First-principles data

## interstitial H in amorphous In-Zn oxide (In:Zn = 1:2), charge +1, as a hydroxyl whose O is bonded to Zn at 1.95 Å, Zn at 1.97 Å, Zn at 2.03 Å, with the next O 1.53 Å from H
r2SCAN meta-GGA results
remark: a learned potential made the glass; this method's wavenumbers just missed their lab check
harmonic O-H stretching frequency: 2511 1/cm
length of the O–H bond: 1.027 Å
QTAIM charge of H: 0.63 e